First-principles data

manganese niobium chloride MnNbCl6 (space group R3) | r2SCAN+U+rVV10 | enthalpy of formation: -1.53 eV atom⁻¹
Hf-Ir compound HfIr3 (space group P6_3/mmc) | r²SCAN | enthalpy of formation: -0.81 eV atom⁻¹
uranium technetium germanide U4Tc7Ge6 (space group Im-3m) | GGA-PBE | enthalpy of formation: -0.44 eV atom⁻¹
zirconium gold nitride Zr3AuN (space group Pm-3m) | r²SCAN | enthalpy of formation: -1.07 eV atom⁻¹